Calculated properties

formula, symmetry, case, method, remark, surface energy γ [J/m2]
B4 MgSe, -, "(112̄0) surface, 6.3 Å slab", PBEsol, -, 0.50
Zn₂SO, "P4/mmm, tetragonal", "(110) surface, 4.7 Å slab", PBEsol, -, 0.04
wurtzite InSb, P63mc, "(11-20) surface, 4.6 Å film", LDA, doubtful: it includes the strain energy of another functional's geometry, 0.42
Ti₂AlC MAX phase, -, "(112̄0) surface, 7.7 Å slab", r2SCAN, doubtful: it includes the strain energy of another functional's geometry, 2.58